DFT results

Calculations on TiSn3S2Se6 (P3m1) (at 3 GPa) with r²SCAN (remark: doubtful: the gap is so narrow that the bands may be crossed or inverted) yield a calculated smallest direct gap of 0.315 eV.
Calculations on ordered Na0.5Li0.5VO3 (#15) with r2SCAN+rVV10 yield a calculated smallest direct gap of 3.469 eV.